{"compound": "polar orthorhombic HfO2", "space_group": "Pca21", "system": "N-for-O substitution, at the O site with 4 Hf neighbors (average distance 2.18 Å), spin moment 0 μB in the +7 charge state and 1 μB in the +6 charge state", "method": "HSE06 hybrid DFT", "remark": "it has rearranged away from the named sites; a lower electronic state was found; one charge is never the lowest (negative U); an unsure charge correction; a lower structure may be missing; such values missed their lab check", "structural relaxation energy of the q = +7 state from the atomic positions of the q = +6 state [eV]": 2.66, "structural relaxation energy of the q = +6 state from the atomic positions of the q = +7 state [eV]": 3.79}
{"compound": "alpha-Al2O3", "space_group": "R-3c", "system": "oxygen divacancy, total spin moment of 0 μB in the 0 charge state and 1 μB in the -1 charge state", "method": "HISS", "remark": "such values missed their lab check", "structural relaxation energy of the q = 0 state from the atomic positions of the q = -1 state [eV]": 1.38, "Huang–Rhys S of the final charge state 0 after a vertical transition at the geometry of charge state -1": 30, "effective vibrational energy ħΩ of the charge 0 state along the 0/-1 configuration coordinate [meV]": 38, "structural relaxation energy of the q = -1 state from the atomic positions of the q = 0 state [eV]": 1.18, "Huang–Rhys S of the final charge state -1 after a vertical transition at the geometry of charge state 0": 28, "effective vibrational energy ħΩ of the charge -1 state along the 0/-1 configuration coordinate [meV]": 33}
{"compound": "Si", "system": "complex formed by Sb on a lattice site and a native Si interstitial, total magnetization 0 μB (charge +1) and 1 μB (charge 0), defect in a metastable atomic configuration at charges +1 and 0", "method": "HSE06 hybrid DFT", "remark": "such values missed their lab check", "structural relaxation energy of the q = +1 state from the atomic positions of the q = 0 state [eV]": 0.07, "Huang–Rhys S of the final charge state +1 after a vertical transition at the geometry of charge state 0": 3.4, "effective vibrational energy ħΩ of the charge +1 state along the +1/0 configuration coordinate [meV]": 20, "structural relaxation energy of the q = 0 state from the atomic positions of the q = +1 state [eV]": 0.06, "Huang–Rhys S of the final charge state 0 after a vertical transition at the geometry of charge state +1": 3.2, "effective vibrational energy ħΩ of the charge 0 state along the +1/0 configuration coordinate [meV]": 20}
{"compound": "4H-SiC", "system": "complex formed by a S-for-C substitution and a Si vacancy defect, on a hexagonal C lattice site and a quasi-cubic Si lattice site, total spin moment 1 μB in the -1 charge state and 0 μB in the -2 charge state", "method": "DD-r²SCAN", "remark": "such values missed their lab check", "structural relaxation energy of the q = -1 state from the atomic positions of the q = -2 state [eV]": 0.41, "Huang–Rhys S of the final charge state -1 after a vertical transition at the geometry of charge state -2": 5.7, "effective vibrational energy ħΩ of the charge -1 state along the -1/-2 configuration coordinate [meV]": 64, "structural relaxation energy of the q = -2 state from the atomic positions of the q = -1 state [eV]": 0.43, "Huang–Rhys S of the final charge state -2 after a vertical transition at the geometry of charge state -1": 5.8, "effective vibrational energy ħΩ of the charge -2 state along the -1/-2 configuration coordinate [meV]": 68}
{"compound": "wurtzite AlN", "space_group": "P63mc", "system": "Cl on N's site, net spin 0 μB at charge 0 and 1 μB at charge -1", "method": "HISS", "remark": "such values missed their lab check", "structural relaxation energy of the q = 0 state from the atomic positions of the q = -1 state [eV]": 0.84, "Huang–Rhys S of the final charge state 0 after a vertical transition at the geometry of charge state -1": 15, "effective vibrational energy ħΩ of the charge 0 state along the 0/-1 configuration coordinate [meV]": 48, "structural relaxation energy of the q = -1 state from the atomic positions of the q = 0 state [eV]": 0.77, "Huang–Rhys S of the final charge state -1 after a vertical transition at the geometry of charge state 0": 13, "effective vibrational energy ħΩ of the charge -1 state along the 0/-1 configuration coordinate [meV]": 49}
{"compound": "α-quartz SiO2", "space_group": "P3221", "system": "interstitial B, net spin 1 μB at charge +2 and 0 μB at charge +1, in a metastable form at charge +1", "method": "r2SCAN meta-GGA", "remark": "one charge is never the lowest (negative U); such values missed their lab check", "structural relaxation energy of the q = +2 state from the atomic positions of the q = +1 state [eV]": 3.02, "structural relaxation energy of the q = +1 state from the atomic positions of the q = +2 state [eV]": 2.35}
{"compound": "tetragonal SrTiO3", "space_group": "I4/mcm", "system": "Au-for-Ti substitution, total spin moment of 1 μB in the -2 charge state and 0 μB in the -3 charge state", "method": "HISS", "remark": "one charge is never the lowest (negative U); depends on the cell's size; may include a distortion of the host itself; such values missed their lab check", "structural relaxation energy of the q = -2 state from the atomic positions of the q = -3 state [eV]": 1.77, "structural relaxation energy of the q = -3 state from the atomic positions of the q = -2 state [eV]": 1.96}
{"compound": "diamond (C)", "system": "complex formed by Be on a lattice site and O on a lattice site, total spin moment of 0 μB in the 0 charge state and 1 μB in the -1 charge state", "method": "HSE06 hybrid DFT", "remark": "such values missed their lab check", "structural relaxation energy of the q = 0 state from the atomic positions of the q = -1 state [eV]": 0.71, "Huang–Rhys S of the final charge state 0 after a vertical transition at the geometry of charge state -1": 10, "effective vibrational energy ħΩ of the charge 0 state along the 0/-1 configuration coordinate [meV]": 69, "structural relaxation energy of the q = -1 state from the atomic positions of the q = 0 state [eV]": 1.35, "Huang–Rhys S of the final charge state -1 after a vertical transition at the geometry of charge state 0": 16, "effective vibrational energy ħΩ of the charge -1 state along the 0/-1 configuration coordinate [meV]": 82}
{"compound": "bixbyite In2O3", "space_group": "Ia-3", "system": "Br on O's site, net spin 1 μB at charge +2 and 0 μB at charge +1", "method": "DD-r²SCAN", "remark": "from an extrapolated curve; such values missed their lab check", "structural relaxation energy of the q = +2 state from the atomic positions of the q = +1 state [eV]": 1.09, "Huang–Rhys S of the final charge state +2 after a vertical transition at the geometry of charge state +1": 51}